First-principles data

Within r2SCAN, Al₃CrGe₂Y₃ (P6̄2m, no. 189) is found to have a shear modulus of 68.4 GPa, a Young's modulus of 163 GPa, a Poisson ratio of 0.19, a density of 5.02 g/cm³, a hydrostatic bulk modulus of 86.5 GPa and a universal anisotropy index of 0.20.
Bi₄IrPt (P2/m, no. 10) was studied in r2SCAN+rVV10, where its shear modulus equals 16.1 GPa, its Young's modulus equals 44.5 GPa, its Poisson ratio equals 0.38, its density equals 13.1 g/cm³, its hydrostatic bulk modulus equals 63.2 GPa and its universal anisotropy index equals 3.1.
Within r2SCAN, YCo2Zn5 (Immm) is found to have a shear modulus of 38.7 GPa, a Young's modulus of 102 GPa, a Poisson ratio of 0.31, a density of 7.04 g/cm³, a hydrostatic bulk modulus of 89.2 GPa and a universal anisotropy index of 0.38.
Within r2SCAN+rVV10, LiO₈ (R3̄m, no. 166) is found to have a shear modulus of 14.1 GPa, a Young's modulus of 35.2 GPa, a Poisson ratio of 0.25, a density of 2.15 g/cm³, a hydrostatic bulk modulus of 22.9 GPa and a universal anisotropy index of 0.34.
AuPSe (Pca2₁, no. 29) was studied in r2SCAN+rVV10, where its shear modulus equals 23.1 GPa, its Young's modulus equals 59.6 GPa, its Poisson ratio equals 0.29, its density equals 7.70 g/cm³, its hydrostatic bulk modulus equals 34.4 GPa and its universal anisotropy index equals 7.2.
Within r2SCAN, MgPd2Cu2 (C2/m) is found to have a shear modulus of 41.7 GPa, a Young's modulus of 113 GPa, a Poisson ratio of 0.36, a density of 8.69 g/cm³, a hydrostatic bulk modulus of 134 GPa and a universal anisotropy index of 2.2.
Within r2SCAN, Ga₂Sr₄Zn (I4/mmm, no. 139) is found to have a shear modulus of 18.2 GPa, a Young's modulus of 44.4 GPa, a Poisson ratio of 0.22, a density of 3.94 g/cm³, a hydrostatic bulk modulus of 26.2 GPa and a universal anisotropy index of 0.04.
Within r2SCAN, Ca₅YZn₆ (Cmmm, no. 65) is found to have a shear modulus of 28.0 GPa, a Young's modulus of 68.2 GPa, a Poisson ratio of 0.22, a density of 3.93 g/cm³, a hydrostatic bulk modulus of 40.6 GPa and a universal anisotropy index of 0.56.